{"compound": "BaCuTe2O7", "space_group": "Ama2", "system": "(010) surface, ending in half a plane of O over O, from the bulk band edges", "method": "r2SCAN", "ionization potential [eV]": 7.58}
{"compound": "alpha-Zr2O9P2(10-1)", "system": "terminated by ZrO3 over O, from the bulk band edges", "method": "r2SCAN", "ionization potential [eV]": 7.38}
{"compound": "Ca3PI3(310)", "space_group": "I4132, no. 214", "system": "terminated by a half-occupied layer of Ca2P2I2 over Ca, from the bulk band edges", "method": "r2SCAN+rVV10", "ionization potential [eV]": 5.05}
{"compound": "Pd2OCl2", "space_group": "I41/amd", "system": "(101) surface, ending in half a plane of Pd over Cl, from the bulk band edges", "method": "r2SCAN", "ionization potential [eV]": 6.35}
{"compound": "In7GeIrO8(110)", "space_group": "F-43m, no. 216", "system": "terminated by a half-occupied layer of In4O2 over O, from the bulk band edges", "method": "r2SCAN", "ionization potential [eV]": 4.88}
{"compound": "Bi2SrO4(201)", "space_group": "C2/m, no. 12", "system": "terminated by Bi over O, from the bulk band edges", "method": "r2SCAN+rVV10", "ionization potential [eV]": 4.74}
{"compound": "GdTa3O9", "space_group": "P21/m", "system": "(10-2) surface, ending in 2 O over 2 O and O, from the bulk band edges", "method": "HSE06", "ionization potential [eV]": 8.64}
{"compound": "sanbornite (BaSi2O5)", "system": "(110) surface plane, terminated by O over O and SiO, from the bulk band edges", "method": "r2SCAN", "ionization potential [eV]": 7.65}